First-principles data

## Hf2VN3 (P-3m1)
PET-MAD-S 1.6 (machine-learned potential) results
bulk modulus: 248 GPa

## ZnC2S4 (P21/c), -1.5% uniaxial strain along [001]
LDA results
density of states within about 0.4 eV of the Fermi level: 0.250 states/eV per atom

## A-La2O3, -0.8% biaxial strain in the (0001) plane
r2SCAN results
theoretical band gap: 4.3 eV
experiment: unstrained La2O3 (P-3m1): band gap 6.0 eV

## Al2ScLuO6 (P3m1)
HSEsol results
theoretical band gap: 4.4 eV

## Pb2OF5 (C2/m)
PBEsol results
theoretical smallest direct gap: 1.416 eV

## Cd2V3O8 (C2/m)
PBE+U results
volume: 12 Å³ per atom

## CdZnO2 (P3m1), -1.5% biaxial strain in the (0001) plane
PBEsol0 results
theoretical smallest direct gap: 2.037 eV

## Ca2TiMnO6 (P4/mmm)
LDA results
largest spin moment on one atom: 2.256 μB